DFT results

[r2SCAN with half a core hole] a-InGaZnO4 (cooling rate 3 K/ps), O atom (neighbours Zn at 1.84 Å (which has 4 O), Ga at 1.88 Å (5 O), In at 2.14 Å (6 O); 2.32 Å from the defect) at an O vacancy (charge 0; the missing O was bonded to 1 In, 1 Ga and 2 Zn; nearest metals Ga at 1.6 Å, Zn at 1.9 Å, Zn at 2.5 Å, In at 2.5 Å and Ga at 3.5 Å), broadened by 1 eV, energy scale aligned to the experimental peak of ZnO (remark: not checked against measurements; a learned potential made the glass): peak cross-section of the O K-edge absorption (1st of 3 peaks) = 1.00 Mb, peak cross-section of the O K-edge absorption (2nd of 3 peaks) = 0.76 Mb, peak cross-section of the O K-edge absorption (3rd of 3 peaks) = 0.81 Mb